| crystal | symmetry | case | theory | result |
|---|---|---|---|---|
| trigonal LuYLa₂O₆ | P3m1 | - | DFT-PBEsol | lattice constant a 3.764 Å; lattice constant c 11.78 Å |
| rhombohedral BiTlSeTe | R3m | (112̄0) slab, 4.4-Å-thick slab | HSE06@PBE | electron affinity 3.30 eV |
| tetragonal RuCoSi₄ | P4/mmm | - | DFT-PBEsol | density of states within about 0.4 eV of the Fermi level 0.433 states/eV per atom; highest zone-centre vibration of the computed cell 433.2 cm⁻¹ |
| hexagonal MoZrP | P6̄2m | - | DFT-PBEsol | volume 15.6 Å³ per atom |